Simulation summary

InGaSSe (Pmn2_1, No. 31)
functional: DFT-PBEsol
remark: doubtful: it relaxed to a cell whose proportions differ from the given one's by over 8%
volume: 22.6 Å³/atom

WMoC (Pca2_1, No. 29), -0.8% strain applied along the [001] axis
functional: DFT-PBEsol
volume: 12.2 Å³/atom

AgCu4NiSn2 (Pm)
functional: WC
volume: 14.6 Å³/atom

Cs2Ag2HfSe4 (C222, No. 21)
functional: DFT (LDA)
volume: 29.0 Å³/atom

Ni2Cu (P-3m1), -1.5% biaxial strain in the (0001) plane
functional: EAM (force field)
volume: 10.9 Å³/atom

SnGe2SeTe2 (Cm, No. 8), -1.5% strain applied along the [010] axis
functional: PET-OMAD-S (machine-learned potential)
volume: 26.1 Å³/atom

Ga6As3P2Sb (Cm, No. 8), +3% strain applied along the [001] axis
functional: DFT-r2SCAN
volume: 23.4 Å³/atom

Sc2PbSb (Cmcm, No. 63)
functional: DFT-HSE06
volume: 25.2 Å³/atom

MgCuP (P4/nmm)
functional: PET-OMat-S (machine-learned potential)
volume: 15.2 Å³/atom

La2RhPt3Sn4 (P-4m2, No. 115), under an applied pressure of 2 GPa
functional: BLYP
volume: 24.0 Å³/atom

WMo2S2Se2Te2 (P3m1, No. 156), 8% unlike-species pairs, P3m1 ordering
functional: r2SCAN+rVV10
volume: 21.9 Å³/atom

CoNiAl3 (Imm2, No. 44), under biaxial strain of +0.5% in the (100) plane
functional: DFT-PBEsol
volume: 13.0 Å³/atom

SbS (P-3m1, No. 164)
functional: DFT (LDA)
volume: 23.9 Å³/atom

BaTaO3 (Pm-3m, No. 221)
functional: SevenNet-0 (machine-learned potential)
volume: 14.2 Å³/atom

Ca3Cu7MgZn (R-3m, No. 166), 100% unlike-species pairs, R-3m ordering
functional: DFT-r2SCAN
volume: 16.8 Å³/atom

Fe6CdSi (R-3m, No. 166), ferromagnetic
functional: DFT-PBEsol
volume: 11.9 Å³/atom